Simulation summary

* Ba2CdH6 (Fm-3m): AFQMC cohesive energy 2.452 eV atom⁻¹
* VInSbF6 (P3): r²SCAN (remark: doubtful: two programs disagree under PBEsol) c lattice constant 5.583 Å
* Li<sub>3</sub>SbSe<sub>2</sub>Te<sub>2</sub> (Cmm2): PBEsol hole conductivity effective mass (directional harmonic mean) 0.805 m_e, Hill shear modulus 3.71 GPa, Young's modulus (Voigt–Reuss–Hill average) 9.36 GPa, isotropic Poisson ratio (VRH) 0.261, isotropic aggregate V<sub>P</sub> 1.825 km s⁻¹
* HfTi<sub>2</sub>PtAu<sub>2</sub>Al<sub>3</sub> (Amm2): SevenNet-0 (machine-learned potential) bulk elastic modulus 139 GPa